Calculated properties

Compound, Case, Method, Remark, Result
amorphous In-Ga-Zn oxide (In:Ga:Zn = 1:4:1), "O atom (bonded to 2 Ga and 1 Zn; 3.08 Å from the defect) at interstitial H (charge +1; as a hydroxyl; nearest metals Ga at 2.3 Å, Ga at 2.6 Å, In at 2.7 Å, Zn at 3.0 Å and Ga at 3.2 Å)", LAK on r2SCAN geometries, "such values missed their lab check; a learned potential made the glass; the sign means little, as η is near 1", quadrupole coupling C_Q of ¹⁷O 4.45 MHz
amorphous In-Ga-Zn-O (In:Ga:Zn = 1:1:4), "O atom (bonded to 3 In and 1 Zn; 3.16 Å from the defect) at an O vacancy with one H 4.2 Å away (charge -1; as H on metal; the missing O was bonded to 4 Zn; the metals nearest to the vacant site are Zn at 1.5 Å, Zn at 1.7 Å, In at 2.1 Å, Zn at 2.7 Å and Zn at 3.3 Å)", HSE06 on r2SCAN geometries, "such values missed their lab check; a learned potential made the glass; it may ionize in a larger cell; metals trap two of the electrons, and in HSE06 such forms are almost never as stable as charge +1", quadrupole coupling C_Q of ¹⁷O 2.62 MHz
amorphous InGaZnO4 generated with a cooling rate of 3 K/ps, "O atom (bonded to 1 In, 1 Ga and 1 Zn at 1.80 to 2.12 Å), quenched, defect-free, sample ID 6", r2SCAN, such values missed their lab check; a learned potential made the glass, quadrupole coupling C_Q of ¹⁷O 4.72 MHz; field-gradient asymmetry η 0.60
"indium zinc oxide (amorphous, 2 In per 1 Zn)", "O atom (bonded to 3 In and 1 Zn; 3.42 Å from the defect) at an O vacancy (charge +2; the missing O was bonded to 3 In; nearest metals In at 2.1 Å, In at 2.5 Å, In at 2.8 Å, Zn at 3.0 Å and Zn at 3.3 Å)", r2SCAN, "such values missed their lab check; a learned potential made the glass; includes a lasting rearrangement of the glass; the sign means little, as η is near 1", quadrupole coupling C_Q of ¹⁷O 3.23 MHz; field-gradient asymmetry η 0.94
"indium gallium oxide (amorphous, 1 In per 2 Ga)", "O atom (bonded to 1 In and 2 Ga; 3.39 Å from the defect) at an O vacancy holding two H (charge 0; as two H on metals; the missing O was bonded to 1 In and 2 Ga; nearest metals Ga at 2.0 Å, Ga at 2.2 Å, In at 2.3 Å, Ga at 2.8 Å and Ga at 3.5 Å)", HSE06 on r2SCAN geometries, such values missed their lab check; a learned potential made the glass, quadrupole coupling C_Q of ¹⁷O 5.01 MHz
"indium zinc oxide (amorphous, 1 In per 2 Zn)", "O atom (bonded to 1 In and 3 Zn; 3.52 Å from the defect) at interstitial H (charge +1; as a hydroxyl; nearest metals Zn at 2.4 Å, Zn at 2.4 Å, Zn at 2.5 Å, Zn at 2.6 Å and In at 2.6 Å)", HSE06 on r2SCAN geometries, "such values missed their lab check; a learned potential made the glass; the sign means little, as η is near 1", quadrupole coupling C_Q of ¹⁷O -1.83 MHz
amorphous In-Ga oxide (In:Ga = 1:1), "O atom (bonded to 3 In at 2.15 to 2.29 Å), defect-free, quenched sample 8", r2SCAN, such values missed their lab check; a learned potential made the glass, quadrupole coupling C_Q of ¹⁷O 3.56 MHz; field-gradient asymmetry η 0.45
amorphous In-Ga-Zn-O (In:Ga:Zn = 3:2:1), "O atom (bonded to 1 In and 2 Ga at 1.86 to 2.26 Å), quenched, defect-free, sample ID 7", r2SCAN, such values missed their lab check; a learned potential made the glass, quadrupole coupling C_Q of ¹⁷O 4.35 MHz; field-gradient asymmetry η 0.38
amorphous In-Ga-Zn oxide (In:Ga:Zn = 1:3:6), "O atom (bonded to 2 Ga and 1 Zn; 2.85 Å from the defect) at an O vacancy (charge +2; the missing O was bonded to 1 Ga and 2 Zn; nearest metals Zn at 2.3 Å, Zn at 2.4 Å, Zn at 2.9 Å, Ga at 3.0 Å and Ga at 3.1 Å)", LAK on r2SCAN geometries, such values missed their lab check; a learned potential made the glass; includes a lasting rearrangement of the glass, quadrupole coupling C_Q of ¹⁷O 4.00 MHz
amorphous In-Ga-Zn-O (In:Ga:Zn = 1:2:1), "O atom (bonded to 1 In, 1 Ga and 1 Zn; 3.58 Å from the defect) at interstitial H (charge -1; as a hydroxyl; nearest metals Zn at 2.3 Å, Ga at 2.6 Å, In at 2.7 Å, In at 2.7 Å and In at 2.8 Å)", HSE06 on r2SCAN geometries, "such values missed their lab check; a learned potential made the glass; metals trap two of the electrons, and in HSE06 such forms are almost never as stable as charge +1; includes a lasting rearrangement of the glass", quadrupole coupling C_Q of ¹⁷O 2.80 MHz
amorphous In-Ga-Zn-O (In:Ga:Zn = 5:1:6), "O atom (bonded to 1 Ga and 2 Zn; 3.52 Å from the defect) at interstitial H (charge +1; as a hydroxyl; nearest metals Zn at 2.5 Å, Zn at 2.5 Å, Zn at 2.5 Å, Zn at 2.6 Å and Zn at 2.8 Å)", LAK on r2SCAN geometries, such values missed their lab check; a learned potential made the glass; includes a lasting rearrangement of the glass, quadrupole coupling C_Q of ¹⁷O 4.90 MHz
amorphous In-Ga-Zn oxide (In:Ga:Zn = 3:1:1), "O atom (bonded to 1 In, 1 Ga and 2 Zn; to 1 In, 1 Ga and 1 Zn without the defect; 3.51 Å from the defect) at an O vacancy (charge +2; the missing O was bonded to 4 In; nearest metals In at 2.2 Å, In at 2.4 Å, In at 2.5 Å, In at 2.8 Å and Zn at 3.3 Å)", HSE06 on r2SCAN geometries, such values missed their lab check; a learned potential made the glass; includes a lasting rearrangement of the glass, quadrupole coupling C_Q of ¹⁷O 3.91 MHz
"gallium zinc oxide (amorphous, 2 Ga per 1 Zn)", "O atom (bonded to 2 Ga and 1 Zn; 3.43 Å from the defect) at an O vacancy holding two H (charge +2; as one H on metal and a hydroxyl; the missing O was bonded to 2 Ga and 1 Zn; nearest metals Zn at 1.7 Å, Ga at 1.8 Å, Ga at 3.1 Å, Ga at 3.3 Å and Ga at 3.3 Å)", HSE06 on r2SCAN geometries, such values missed their lab check; a learned potential made the glass; includes a lasting rearrangement of the glass, quadrupole coupling C_Q of ¹⁷O 5.05 MHz
"gallium zinc oxide (amorphous, 5 Ga per 1 Zn)", "O atom (bonded to 2 Ga and 1 Zn; 3.73 Å from the defect) at interstitial H (charge -1; as a hydroxyl; nearest metals Ga at 2.3 Å, Ga at 2.6 Å, Ga at 2.7 Å, Zn at 3.0 Å and Ga at 3.2 Å)", r2SCAN, such values missed their lab check; a learned potential made the glass; metals trap two of the electrons; includes a lasting rearrangement of the glass, quadrupole coupling C_Q of ¹⁷O 6.06 MHz; field-gradient asymmetry η 0.33
"indium gallium oxide (amorphous, 2 In per 1 Ga)", "O atom (bonded to 2 In and 1 Ga; 3.38 Å from the defect) at an O vacancy with one H 2.8 Å away (charge -1; as H on metal; the missing O was bonded to 2 In and 2 Ga; the metals nearest to the vacant site are In at 1.8 Å, Ga at 1.9 Å, In at 2.2 Å, Ga at 2.5 Å and Ga at 3.6 Å)", HSE06 on r2SCAN geometries, "such values missed their lab check; a learned potential made the glass; metals trap two of the electrons, and in HSE06 such forms are almost never as stable as charge +1; includes a lasting rearrangement of the glass", quadrupole coupling C_Q of ¹⁷O 4.85 MHz
amorphous Ga-Zn oxide (Ga:Zn = 1:2), "O atom (bonded to 1 Ga and 3 Zn; 3.34 Å from the defect) at an O vacancy holding one H (charge -1; as H on metal; the missing O was bonded to 3 Ga; nearest metals Ga at 1.5 Å, Ga at 1.9 Å, Ga at 2.0 Å, Zn at 2.5 Å and Zn at 3.4 Å)", LAK on r2SCAN geometries, "such values missed their lab check; a learned potential made the glass; it may ionize in a larger cell; metals trap two of the electrons, and in HSE06 such forms are almost never as stable as charge +1", quadrupole coupling C_Q of ¹⁷O 2.88 MHz